cubic GaN (100) slab model (rock salt, Fm-3m, 6 cation layers, no substrate), clean surface; r2SCAN+rVV10 (remark: not checked against measurements); longitudinal surface stress along the 2.98 Å edge of the surface cell (negative if compressive): 4.17 N/m; surface stress perpendicular to the 2.98 Å cell edge (tensile positive): 4.12 N/m; magnitude of the shear component of the surface stress along the 2.98 Å axis: 0.01 N/m